Computed values

## PbOHBr (Pnma, #62)
DFT (r2SCAN) results
remark: without LO-TO splitting
maximum zone-center phonon frequency (no LO-TO splitting): 3736 1/cm

## MgCd4Te5 (magnesium cadmium telluride) (R3m, #160)
r²SCAN+rVV10 results
remark: without LO-TO splitting
maximum zone-center phonon frequency (no LO-TO splitting): 267 1/cm